Calculated properties

crystal, space group, method, strongest infrared line [cm-1], strongest infrared line's intensity [km/mol], total infrared intensity [km/mol], highest polar longitudinal frequency [cm-1]
BiNiHo, F4̄3m, r²SCAN, 168, 289, 306, 179
Mg₄CaS₅, C2/m, r²SCAN, 207, 1075, 5460, 400
Ti₄Cr₂O₁₁, P1̄, r2SCAN+U and HSE06, 220, 4758, 29274, 827
SnMnMgLaO₆, Pc, r2SCAN+U and HSE06, 424, 954, 8599, 756
Li2CoSiO4, Pna21, r2SCAN+U and HSE06, 897, 665, 4615, 1013
CuTb₂Ge₄O₁₂, P1̄, r2SCAN and HSE06, 758, 2074, 12158, 902
Bi2Mo3O12, C2/c, r²SCAN, 571, 5042, 20763, 964
VZrBa₂O₆, I4/mmm, r2SCAN+U and HSE06, 190, 6246, 16592, 744